| formula | system | functional | shortest Hf–O bond length [Å] | maximum bond distance r_max(Hf–O) [Å] | r(Hf_surf–F_ads) [Å] |
|---|---|---|---|---|---|
| hydroxylated monoclinic HfO2(-111), with 2.3 terminal OH and 2.3 bridging OH per nm² | surface Hf atom (bonded to 6 O, and to F of the adsorbate; 1.9 Å below the adsorbate-free surface's top heavy atom) beside intact adsorbed CHF3, coverage 0.76 per nm² | r²SCAN+rVV10 | 2.00 | 2.23 | 2.45 |